Calculated properties

| formula | symmetry | method | result |
|---|---|---|---|
| YGaF6 | R-3 | r²SCAN | electron effective mass m* 0.59 mₑ |
| trigonal O6 P2 Ra1 | #162 | r²SCAN+D4 | lowest ω_opt(Γ) (< 0 if imaginary) 90.47 cm⁻¹; average electronic part of the relative permittivity 3.120; orientationally averaged refractive index in the long-wavelength limit 1.766; birefringence Δn (n_e − n_o) 0.010 |